{"formula": "Cp adsorbed on Si-terminated PtSi(011) (axes b < a < c) precovered with 15.8 Si per nm²", "case": "1.58 nm² cell", "xc": "rev-vdW-DF2", "remark": "the search may have missed a lower arrangement of the layer", "shortest bond from adsorbate C to surface Si [Å]": 1.94, "longest C-C bond length within the adsorbate [Å]": 1.57}